First-principles data

When amorphous B70Si22Na8 oxide is calculated with r2SCAN+rVV10 (remark: a learned potential made the glass), the mean Born charge (B) is 2.21 e, the mean Born charge (Na) is 1.11 e, the mean Born charge (O) is -1.54 e and the mean Born charge (Si) is 3.28 e.
We ran r2SCAN+rVV10 on Al0.31Ta0.26Hf0.23La0.2O1.875 glass (remark: a learned potential made the glass) and found that its mean Born charge (Al) is 2.97 e, its mean Born charge (Hf) is 4.79 e, its mean Born charge (La) is 4.21 e, its mean Born charge (O) is -2.27 e and its mean Born charge (Ta) is 5.34 e.
When Ag20S57Si23 glass is calculated with r2SCAN+rVV10 (remark: a learned potential made the glass), the mean Born charge (Ag) is 1.04 e, the mean Born charge (S) is -1.48 e and the mean Born charge (Si) is 2.75 e.
When Si0.81Zr0.1B0.09OxNy glass (N/(N+O) = 0.16) is calculated with r2SCAN+rVV10 (remark: a learned potential made the glass), the mean Born charge (B) is 2.11 e, the mean Born charge (N) is -2.06 e, the mean Born charge (O) is -1.75 e, the mean Born charge (Si) is 3.25 e and the mean Born charge (Zr) is 4.24 e.
We ran r2SCAN+rVV10 on Zr0.41Hf0.37Ge0.22O2 glass (remark: a learned potential made the glass) and found that its mean Born charge (Ge) is 3.76 e, its mean Born charge (Hf) is 4.95 e, its mean Born charge (O) is -2.37 e and its mean Born charge (Zr) is 5.13 e.
We ran r2SCAN+rVV10 on Al0.59Zr0.41O1.705 glass (remark: a learned potential made the glass) and found that its mean Born charge (Al) is 2.95 e, its mean Born charge (O) is -2.19 e and its mean Born charge (Zr) is 4.85 e.
When Si0.68Nb0.27La0.05O2.11 glass is calculated with r2SCAN+rVV10 (remark: a learned potential made the glass; the cells have voids), the mean Born charge (La) is 3.98 e, the mean Born charge (Nb) is 4.85 e, the mean Born charge (O) is -1.83 e and the mean Born charge (Si) is 3.46 e.
When amorphous Hf62Si27Zr11 oxide is calculated with r2SCAN+rVV10 (remark: a learned potential made the glass), the mean Born charge (Hf) is 4.87 e, the mean Born charge (O) is -2.26 e, the mean Born charge (Si) is 3.57 e and the mean Born charge (Zr) is 4.83 e.
We ran r2SCAN+rVV10 on amorphous As27Te73 (remark: a learned potential made the glass) and found that its mean Born charge (As) is 1.12 e and its mean Born charge (Te) is -0.41 e.
When Sn0.56Mg0.23Zn0.16W0.05O1.66 glass is calculated with r2SCAN+rVV10 (remark: a learned potential made the glass), the mean Born charge (Mg) is 2.18 e, the mean Born charge (O) is -2.02 e, the mean Born charge (Sn) is 3.99 e, the mean Born charge (W) is 5.57 e and the mean Born charge (Zn) is 2.17 e.
We ran r2SCAN+rVV10 on P12Se88 glass (remark: a learned potential made the glass) and found that its mean Born charge (P) is 1.59 e and its mean Born charge (Se) is -0.22 e.
We ran r2SCAN+rVV10 on Si0.69Ca0.31OxNy glass (N/(N+O) = 0.45) (remark: a learned potential made the glass) and found that its mean Born charge (Ca) is 2.40 e, its mean Born charge (N) is -2.26 e, its mean Born charge (O) is -1.95 e and its mean Born charge (Si) is 3.10 e.
When Zn0.41In0.38Sn0.21O1.4 glass is calculated with r2SCAN+rVV10 (remark: a learned potential made the glass), the mean Born charge (In) is 3.26 e, the mean Born charge (O) is -2.12 e, the mean Born charge (Sn) is 3.99 e and the mean Born charge (Zn) is 2.18 e.
We ran r2SCAN+rVV10 on In0.88Zn0.12O1.44 glass (remark: a learned potential made the glass) and found that its mean Born charge (In) is 3.25 e, its mean Born charge (O) is -2.17 e and its mean Born charge (Zn) is 2.16 e.
When amorphous Hf51Nb31Y18 oxide is calculated with r2SCAN+rVV10 (remark: a learned potential made the glass), the mean Born charge (Hf) is 5.08 e, the mean Born charge (Nb) is 5.79 e, the mean Born charge (O) is -2.48 e and the mean Born charge (Y) is 4.06 e.
When Si0.6Bi0.25Hf0.15O1.875 glass is calculated with r2SCAN+rVV10 (remark: a learned potential made the glass), the mean Born charge (Bi) is 3.69 e, the mean Born charge (Hf) is 4.52 e, the mean Born charge (O) is -1.93 e and the mean Born charge (Si) is 3.42 e.
We ran r2SCAN+rVV10 on Si0.38Ba0.35B0.27OxNy glass (N/(N+O) = 0.19) (remark: a learned potential made the glass) and found that its mean Born charge (B) is 1.94 e, its mean Born charge (Ba) is 2.64 e, its mean Born charge (N) is -2.10 e, its mean Born charge (O) is -1.85 e and its mean Born charge (Si) is 3.11 e.
When amorphous Al89Si11 oxide is calculated with r2SCAN+rVV10 (remark: a learned potential made the glass), the mean Born charge (Al) is 2.75 e, the mean Born charge (O) is -1.80 e and the mean Born charge (Si) is 3.16 e.
When amorphous As29S71 is calculated with r2SCAN+rVV10 (remark: a learned potential made the glass), the mean Born charge (As) is 1.85 e and the mean Born charge (S) is -0.75 e.
We ran r2SCAN+rVV10 on Hf0.56Sc0.33Si0.11OxNy glass (N/(N+O) = 0.5) (remark: a learned potential made the glass) and found that its mean Born charge (Hf) is 4.69 e, its mean Born charge (N) is -3.17 e, its mean Born charge (O) is -2.61 e, its mean Born charge (Sc) is 3.69 e and its mean Born charge (Si) is 3.44 e.
When Si0.67Ti0.2Li0.13O1.805 glass is calculated with r2SCAN+rVV10 (remark: a learned potential made the glass), the mean Born charge (Li) is 1.10 e, the mean Born charge (O) is -1.78 e, the mean Born charge (Si) is 3.40 e and the mean Born charge (Ti) is 3.96 e.
We ran r2SCAN+rVV10 on In0.42Si0.3Mg0.14Zn0.14O1.51 glass (remark: a learned potential made the glass) and found that its mean Born charge (In) is 3.16 e, its mean Born charge (Mg) is 2.07 e, its mean Born charge (O) is -1.90 e, its mean Born charge (Si) is 3.19 e and its mean Born charge (Zn) is 2.11 e.
We ran r2SCAN+rVV10 on Si0.61Al0.24Ca0.15OxNy glass (N/(N+O) = 0.16) (remark: a learned potential made the glass) and found that its mean Born charge (Al) is 2.62 e, its mean Born charge (Ca) is 2.37 e, its mean Born charge (N) is -2.08 e, its mean Born charge (O) is -1.76 e and its mean Born charge (Si) is 3.16 e.
We ran r2SCAN+rVV10 on Ta0.5Ti0.3La0.2O2.15 glass (remark: a learned potential made the glass) and found that its mean Born charge (La) is 4.54 e, its mean Born charge (O) is -2.54 e, its mean Born charge (Ta) is 6.18 e and its mean Born charge (Ti) is 4.86 e.